DFT results

ordered Hf0.5Ti0.5NCl (#11), gap: HSE06, wavelength: 450, thickness: 500 / an independent-particle absorption spectrum (r2SCAN+rVV10, shifted to HSE06's gap) / calculated height of the onset of absorption above the band gap 0.00 eV / refractive index at 450 nm 2.60 / birefringence at 450 nm 0.752
sodium bisulfide (#11), gap: G0W0, wavelength: 589, thickness: 500 / an independent-particle absorption spectrum (r2SCAN, shifted to G0W0's gap) / calculated height of the onset of absorption above the band gap 0.03 eV / refractive index at 589 nm 1.74 / birefringence at 589 nm 0.022